Calculated properties

cubic perovskite LaCuO$_3$ | DFT-r2SCAN | pressure derivative of the highest mode frequency 6.8 cm-1/GPa | mode gamma of the highest-energy phonon 2.10 | lowest mode gamma of vibrations at 50 cm-1 or higher 1.09 | incompressibility 194 GPa
RhSi (P2$_1$/c, No. 14) | DFT-r2SCAN | pressure derivative of the highest mode frequency 3.0 cm-1/GPa | mode gamma of the highest-energy phonon 1.27 | lowest mode gamma of vibrations at 50 cm-1 or higher -0.3 | incompressibility 174 GPa
BaY2Si2O7F2 (P-1) | DFT-r2SCAN | pressure derivative of the highest mode frequency 5.8 cm-1/GPa | mode gamma of the highest-energy phonon 0.49 | lowest mode gamma of vibrations at 50 cm-1 or higher 0.02 | incompressibility 87 GPa
HfGa$_2$ (I4$_1$/amd, No. 141) | DFT-r2SCAN | pressure derivative of the highest mode frequency 3.0 cm-1/GPa | mode gamma of the highest-energy phonon 1.58 | lowest mode gamma of vibrations at 50 cm-1 or higher 1.5 | incompressibility 115 GPa
NASICON-type AgZr$_2$(PO$_4$)$_3$ | DFT-r2SCAN | pressure derivative of the highest mode frequency 6.7 cm-1/GPa | mode gamma of the highest-energy phonon 0.65 | lowest mode gamma of vibrations at 50 cm-1 or higher -17.9 | incompressibility 117 GPa
Zn$_3$Se$_2$S (Cc, No. 9) | DFT-r2SCAN | pressure derivative of the highest mode frequency 7.4 cm-1/GPa | mode gamma of the highest-energy phonon 1.67 | lowest mode gamma of vibrations at 50 cm-1 or higher -1.2 | incompressibility 69 GPa
PdSeO$_3$ (P2$_1$/m, No. 11) | r2SCAN+rVV10 | pressure derivative of the highest mode frequency -2.4 cm-1/GPa | mode gamma of the highest-energy phonon -0.09 | lowest mode gamma of vibrations at 50 cm-1 or higher -0.12 | incompressibility 29 GPa
DyZn$_2$ (Imma, No. 74) | DFT-r2SCAN | pressure derivative of the highest mode frequency 4.2 cm-1/GPa | mode gamma of the highest-energy phonon 1.53 | lowest mode gamma of vibrations at 50 cm-1 or higher 0.5 | incompressibility 74 GPa
Zn4SeS3 (R3m) | DFT-r2SCAN | pressure derivative of the highest mode frequency 5.5 cm-1/GPa | mode gamma of the highest-energy phonon 1.22 | lowest mode gamma of vibrations at 50 cm-1 or higher -1.0 | incompressibility 75 GPa
La$_3$Pt$_4$ (R-3, No. 148) | DFT-r2SCAN | pressure derivative of the highest mode frequency 2.2 cm-1/GPa | mode gamma of the highest-energy phonon 1.50 | lowest mode gamma of vibrations at 50 cm-1 or higher 1.0 | incompressibility 97 GPa
LaSb3O9 (Cmcm) | DFT-r2SCAN | pressure derivative of the highest mode frequency 6.0 cm-1/GPa | mode gamma of the highest-energy phonon 1.03 | lowest mode gamma of vibrations at 50 cm-1 or higher -5.4 | incompressibility 150 GPa
Ca$_2$CdAs$_2$ (Cmc2$_1$, No. 36) | r2SCAN+rVV10 | pressure derivative of the highest mode frequency 8.7 cm-1/GPa | mode gamma of the highest-energy phonon 1.58 | lowest mode gamma of vibrations at 50 cm-1 or higher -0.3 | incompressibility 45 GPa
Y2CBr2 (R-3m) | r2SCAN+rVV10 | pressure derivative of the highest mode frequency 4.1 cm-1/GPa | mode gamma of the highest-energy phonon 0.27 | lowest mode gamma of vibrations at 50 cm-1 or higher 0.27 | incompressibility 34 GPa
chalcopyrite CuBS$_2$ | DFT-r2SCAN | pressure derivative of the highest mode frequency 6.4 cm-1/GPa | mode gamma of the highest-energy phonon 1.20 | lowest mode gamma of vibrations at 50 cm-1 or higher 0.66 | incompressibility 123 GPa
CuMg$_3$O$_4$ (Pm-3m, No. 221) | DFT-r2SCAN | pressure derivative of the highest mode frequency 4.1 cm-1/GPa | mode gamma of the highest-energy phonon 1.34 | lowest mode gamma of vibrations at 50 cm-1 or higher 0.61 | incompressibility 175 GPa
Hf$_2$Al (I4/mcm, No. 140) | DFT-r2SCAN | pressure derivative of the highest mode frequency 4.4 cm-1/GPa | mode gamma of the highest-energy phonon 1.21 | lowest mode gamma of vibrations at 50 cm-1 or higher 0.8 | incompressibility 116 GPa
BaTe$_2$ (I4/mcm, No. 140) | r2SCAN+rVV10 | pressure derivative of the highest mode frequency 3.7 cm-1/GPa | mode gamma of the highest-energy phonon 0.68 | lowest mode gamma of vibrations at 50 cm-1 or higher 0.61 | incompressibility 33 GPa
Ag$_2$CuSbS$_4$ (I-42m, No. 121) | DFT-r2SCAN | pressure derivative of the highest mode frequency 6.9 cm-1/GPa | mode gamma of the highest-energy phonon 1.29 | lowest mode gamma of vibrations at 50 cm-1 or higher -0.2 | incompressibility 61 GPa
TeS$_2$ (C2, No. 5) | r2SCAN+rVV10 | pressure derivative of the highest mode frequency -7.6 cm-1/GPa | mode gamma of the highest-energy phonon -0.26 | lowest mode gamma of vibrations at 50 cm-1 or higher -0.3 | incompressibility 14 GPa
ZrIr3B4 (P63/m) | DFT-r2SCAN | pressure derivative of the highest mode frequency 4.0 cm-1/GPa | mode gamma of the highest-energy phonon 1.32 | lowest mode gamma of vibrations at 50 cm-1 or higher 1.08 | incompressibility 276 GPa
beta-MgMoO4 (C2/m) | DFT-r2SCAN | pressure derivative of the highest mode frequency 5.8 cm-1/GPa | mode gamma of the highest-energy phonon 0.54 | lowest mode gamma of vibrations at 50 cm-1 or higher -3.6 | incompressibility 92 GPa
pyrochlore Nd$_2$Tc$_2$O$_7$ | DFT-r2SCAN | pressure derivative of the highest mode frequency 4.9 cm-1/GPa | mode gamma of the highest-energy phonon 1.37 | lowest mode gamma of vibrations at 50 cm-1 or higher 0.21 | incompressibility 197 GPa
RbAsO$_2$ (Pbcm, No. 57) | DFT-r2SCAN | pressure derivative of the highest mode frequency 5.6 cm-1/GPa | mode gamma of the highest-energy phonon 0.12 | lowest mode gamma of vibrations at 50 cm-1 or higher 0.07 | incompressibility 18 GPa
MgPdF$_6$ (R-3, No. 148) | DFT-r2SCAN | pressure derivative of the highest mode frequency 2.2 cm-1/GPa | mode gamma of the highest-energy phonon 0.13 | lowest mode gamma of vibrations at 50 cm-1 or higher 0.08 | incompressibility 36 GPa